Computed values

We ran DFT (r2SCAN) on a Zn atom (bonded to 4 O; 3.91 Å from the defect) at interstitial H (charge -1; as a hydroxyl; nearest metals Ga at 2.3 Å, Ga at 2.5 Å, Ga at 2.5 Å, Zn at 3.0 Å and Zn at 3.5 Å) in amorphous Ga-Zn oxide (Ga:Zn = 1:2) (remark: not checked against measurements; a learned potential made the glass; metals trap two of the electrons, and in HSE06 such forms are almost never as stable as charge +1; without the cell's charged background, about 0.2 eV higher per unit of positive charge; with the core hole its sign may differ) and found that its initial-state Zn 1s core-level shift (CLS) from the mean Zn binding energy in the defect-free film is -0.16 eV and its Zn 1s BE shift (initial state only, same atom, defective minus pristine) is -0.09 eV.